First-principles data

- low-density amorphous InGaZnO4 (5.24 g/cm³), O atom (bonded to 1 In, 1 Ga and 1 Zn; 3.22 Å from the defect) at an O vacancy with one H 2.6 Å away (charge -1; as H on metal; the missing O was bonded to 2 In and 2 Zn; the metals nearest to the vacant site are In at 1.6 Å, In at 2.0 Å, Zn at 2.2 Å, Zn at 2.3 Å and Ga at 3.4 Å): DFT (r2SCAN) (remark: such values missed their lab check; a learned potential made the glass; metals trap two of the electrons, and in HSE06 such forms are almost never as stable as charge +1) electric quadrupole coupling constant C_Q of the O-17 nucleus 4.93 MHz, asymmetry parameter η of the electric field gradient tensor 0.60
- amorphous Ga-Zn-O with Ga:Zn = 1:2, O atom (bonded to 4 Zn at 1.95 to 2.00 Å), undefected host, quenched structure no. 6: r²SCAN with semicore states (remark: such values missed their lab check; a learned potential made the glass) electric quadrupole coupling constant C_Q of the O-17 nucleus -0.86 MHz
- amorphous In-Zn-O with In:Zn = 1:3, O atom (bonded to 4 Zn; 2.47 Å from the defect) at an O vacancy holding one H (charge -1; as H on metal; the missing O was bonded to 2 In and 1 Zn; nearest metals Zn at 1.9 Å, In at 2.1 Å, In at 2.2 Å, Zn at 2.6 Å and Zn at 2.9 Å): LAK on r²SCAN geometries (remark: such values missed their lab check; a learned potential made the glass; it may ionize in a larger cell; metals trap two of the electrons, and in HSE06 such forms are almost never as stable as charge +1; the sign means little, as η is near 1) electric quadrupole coupling constant C_Q of the O-17 nucleus 2.42 MHz
- amorphous In-Zn-O with In:Zn = 2:1, O atom (bonded to 1 In and 3 Zn; 3.63 Å from the defect) at an O vacancy with one H 2.7 Å away (charge -1; as H on metal; the missing O was bonded to 3 In and 1 Zn; the metals nearest to the vacant site are In at 1.5 Å, In at 2.1 Å, Zn at 2.2 Å, In at 2.4 Å and In at 3.7 Å): DFT (r2SCAN) (remark: such values missed their lab check; a learned potential made the glass; it may ionize in a larger cell; metals trap two of the electrons, and in HSE06 such forms are almost never as stable as charge +1) electric quadrupole coupling constant C_Q of the O-17 nucleus 2.47 MHz, asymmetry parameter η of the electric field gradient tensor 0.26
- amorphous In-Ga oxide (In:Ga = 1:2), O atom (bonded to 3 In and 1 Ga at 2.12 to 2.20 Å), defect-free, quenched sample 5: LAK on r²SCAN geometries (remark: such values missed their lab check; a learned potential made the glass) electric quadrupole coupling constant C_Q of the O-17 nucleus 2.15 MHz
- amorphous In-Zn-O with In:Zn = 1:2, O atom (neighbours Zn at 1.92 Å (which has 4 O), Zn at 1.97 Å (4 O), Zn at 1.99 Å (4 O), In at 2.22 Å (6 O); 3.55 Å from the defect) at an O vacancy (charge 0; the missing O was bonded to 4 Zn; nearest metals Zn at 1.6 Å, Zn at 1.7 Å, Zn at 1.8 Å, Zn at 2.4 Å and Zn at 3.4 Å): LAK on r²SCAN geometries (remark: such values missed their lab check; a learned potential made the glass; the sign means little, as η is near 1) electric quadrupole coupling constant C_Q of the O-17 nucleus 1.37 MHz, asymmetry parameter η of the electric field gradient tensor 0.88
- amorphous 3:2:1 indium-gallium-zinc oxide, O atom (bonded to 1 In and 2 Ga at 1.86 to 2.26 Å), undefected host, quenched structure no. 7: r²SCAN with semicore states (remark: such values missed their lab check; a learned potential made the glass) electric quadrupole coupling constant C_Q of the O-17 nucleus 4.38 MHz
- amorphous 3:1:2 indium-gallium-zinc oxide, O atom (bonded to 2 In and 2 Zn; 3.68 Å from the defect) at interstitial H (charge -1; as a hydroxyl; nearest metals Ga at 2.3 Å, Zn at 2.5 Å, In at 2.6 Å, In at 2.8 Å and Zn at 2.8 Å): DFT (r2SCAN) (remark: such values missed their lab check; a learned potential made the glass; it may ionize in a larger cell; metals trap two of the electrons, and in HSE06 such forms are almost never as stable as charge +1) electric quadrupole coupling constant C_Q of the O-17 nucleus 2.13 MHz, asymmetry parameter η of the electric field gradient tensor 0.46
- amorphous In-Ga-O with In:Ga = 1:1, O atom (bonded to 2 In and 2 Ga; to 2 In and 1 Ga without the defect; 3.86 Å from the defect) at an O vacancy holding two H (charge +2; as one H on metal and a hydroxyl; the missing O was bonded to 3 Ga; nearest metals Ga at 1.9 Å, Ga at 2.0 Å, Ga at 2.4 Å, In at 3.3 Å and Ga at 3.3 Å): DFT (r2SCAN) (remark: such values missed their lab check; a learned potential made the glass) electric quadrupole coupling constant C_Q of the O-17 nucleus 3.28 MHz, asymmetry parameter η of the electric field gradient tensor 0.42
- amorphous In-Ga-Zn oxide (In:Ga:Zn = 1:3:6), O atom (bonded to 1 In and 3 Zn; to 1 In, 1 Ga and 2 Zn without the defect; 3.96 Å from the defect) at an O vacancy (charge +2; the missing O was bonded to 1 Ga and 2 Zn; nearest metals Zn at 2.3 Å, Zn at 2.4 Å, Zn at 2.9 Å, Ga at 3.0 Å and Ga at 3.1 Å): HSE06 on r²SCAN geometries (remark: such values missed their lab check; a learned potential made the glass; includes a lasting rearrangement of the glass) electric quadrupole coupling constant C_Q of the O-17 nucleus 1.04 MHz
- amorphous 3:1:1 indium-gallium-zinc oxide, O atom (bonded to 4 In; 3.57 Å from the defect) at an O vacancy (charge 0; the missing O was bonded to 4 In; nearest metals In at 1.9 Å, In at 2.3 Å, In at 2.6 Å, In at 2.6 Å and In at 2.8 Å): HSE06 on r²SCAN geometries (remark: such values missed their lab check; a learned potential made the glass; it may ionize in a larger cell) electric quadrupole coupling constant C_Q of the O-17 nucleus -1.71 MHz
- amorphous 1:4:1 indium-gallium-zinc oxide, O atom (bonded to 1 In and 2 Ga; to 1 In, 2 Ga and 1 Zn without the defect; 3.42 Å from the defect) at interstitial H (charge -1; as a hydroxyl; nearest metals Ga at 2.5 Å, Ga at 2.5 Å, Ga at 2.7 Å, Ga at 2.9 Å and Zn at 2.9 Å): DFT (r2SCAN) (remark: such values missed their lab check; a learned potential made the glass; metals trap two of the electrons, and in HSE06 such forms are almost never as stable as charge +1; includes a lasting rearrangement of the glass) electric quadrupole coupling constant C_Q of the O-17 nucleus 4.34 MHz, asymmetry parameter η of the electric field gradient tensor 0.64
- amorphous 5:1:3 indium-gallium-zinc oxide, O atom (bonded to 2 In and 2 Zn; 3.54 Å from the defect) at interstitial H (charge +1; as a hydroxyl; nearest metals Zn at 2.4 Å, Ga at 2.4 Å, In at 2.4 Å, In at 2.5 Å and Zn at 2.6 Å): LAK on r²SCAN geometries (remark: such values missed their lab check; a learned potential made the glass) electric quadrupole coupling constant C_Q of the O-17 nucleus 1.87 MHz
- amorphous In-Ga-Zn oxide (In:Ga:Zn = 2:1:3), O atom (bonded to 1 In, 1 Ga and 2 Zn; to 2 In and 2 Zn without the defect; 3.79 Å from the defect) at an O vacancy (charge +2; the missing O was bonded to 1 In and 3 Zn; nearest metals Zn at 1.9 Å, Zn at 2.1 Å, In at 2.5 Å, Zn at 2.6 Å and Zn at 3.1 Å): DFT (r2SCAN) (remark: such values missed their lab check; a learned potential made the glass) electric quadrupole coupling constant C_Q of the O-17 nucleus -2.36 MHz, asymmetry parameter η of the electric field gradient tensor 0.50
- amorphous In-Ga-O with In:Ga = 2:1, O atom (bonded to 4 In; 3.99 Å from the defect) at an O vacancy (charge 0; the missing O was bonded to 2 In and 1 Ga; nearest metals Ga at 1.6 Å, In at 1.9 Å, In at 2.6 Å, Ga at 3.1 Å and In at 3.6 Å): HSE06 on r²SCAN geometries (remark: such values missed their lab check; a learned potential made the glass) electric quadrupole coupling constant C_Q of the O-17 nucleus 3.26 MHz
- amorphous In-Ga-O with In:Ga = 1:5, O atom (bonded to 4 Ga; 2.60 Å from the defect) at an O vacancy holding two H (charge 0; as two H on metals; the missing O was bonded to 3 Ga; nearest metals Ga at 1.9 Å, Ga at 1.9 Å, Ga at 2.1 Å, Ga at 3.1 Å and Ga at 3.6 Å): LAK on r²SCAN geometries (remark: such values missed their lab check; a learned potential made the glass) electric quadrupole coupling constant C_Q of the O-17 nucleus -4.38 MHz